DFT results

Li8Se3O [Pm-3m] by DFT (r2SCAN) (remark: doubtful: it includes the strain energy of another functional's geometry) → energy relative to the composition-weighted average of Li$_{2}$O and Li$_{2}$Se in their Fm$\bar{3}$m forms 120.6 meV per atom
Li$_{8}$SeO$_{3}$ [Pm$\bar{3}$m] by RPBE (remark: doubtful: it includes the strain energy of another functional's geometry) → energy relative to the composition-weighted average of Li$_{2}$O and Li$_{2}$Se in their Fm$\bar{3}$m forms 163.7 meV per atom